crystal, symmetry, method, result
Na2In2TeS6, "C2/m, No. 12", r²SCAN shifted to the HSE06 gap, n(0) 2.75; high-frequency dielectric constant 7.57; refractive index n (λ = 589 nm) 3.15; birefringence in the long-wavelength limit 0.289; optical birefringence at 589 nm 0.472; lowest photon energy with direct absorption coefficient α_dir ≥ 1 μm⁻¹ 2.64 eV
Cs3BiU2S9, "P-3m1, No. 164", r²SCAN+rVV10 shifted to the HSE06 gap, n(0) 3.10; high-frequency dielectric constant 9.61; refractive index n (λ = 589 nm) 2.91; birefringence in the long-wavelength limit 0.121; optical birefringence at 589 nm 0.432; lowest photon energy with direct absorption coefficient α_dir ≥ 1 μm⁻¹ 1.27 eV
CsKSiO3, "P-1, No. 2", r²SCAN shifted to the HSE06 gap, n(0) 1.61; high-frequency dielectric constant 2.58; refractive index n (λ = 589 nm) 1.62; birefringence in the long-wavelength limit 0.018; optical birefringence at 589 nm 0.019; Abbe number Vd 60
SrPtV2O8, "P-3m1, No. 164", r²SCAN shifted to the HSE06 gap, n(0) 2.13; high-frequency dielectric constant 4.52; refractive index n (λ = 589 nm) 2.22; birefringence in the long-wavelength limit 0.006; optical birefringence at 589 nm 0.041; Abbe number Vd 16
Tl3ScF6, "Fm-3m, No. 225", r²SCAN shifted to the HSE06 gap, n(0) 1.79; high-frequency dielectric constant 3.20; refractive index n (λ = 589 nm) 1.83; Abbe number Vd 25; lowest photon energy with direct absorption coefficient α_dir ≥ 1 μm⁻¹ 4.38 eV; calculated offset of the absorption onset above the band gap 0.37 eV
PtSeS, "R-3m, No. 166", r²SCAN+rVV10 shifted to the HSE06 gap, n(0) 3.95; high-frequency dielectric constant 15.6; refractive index n (λ = 589 nm) 4.40; birefringence in the long-wavelength limit 0.591; optical birefringence at 589 nm 0.800; lowest photon energy with direct absorption coefficient α_dir ≥ 1 μm⁻¹ 1.41 eV
Sr10N5Br4Cl, R-3m, r²SCAN shifted to the HSE06 gap, n(0) 2.09; high-frequency dielectric constant 4.36; refractive index n (λ = 589 nm) 2.20; birefringence in the long-wavelength limit 0.020; optical birefringence at 589 nm 0.020; Abbe number Vd 11
Li2ZrF6, P21/c, r²SCAN shifted to the HSE06 gap, n(0) 1.52; high-frequency dielectric constant 2.30; refractive index n (λ = 589 nm) 1.53; birefringence in the long-wavelength limit 0.027; optical birefringence at 589 nm 0.028; Abbe number Vd 85